{"compound": "InGa7Se8", "system": "sheet", "method": "GGA-PBEsol", "remark": "doubtful: the cell and its end members may not have kept one structure", "mixing energy relative to isostructural InSe and GaSe sheets [meV/atom]": 6.826}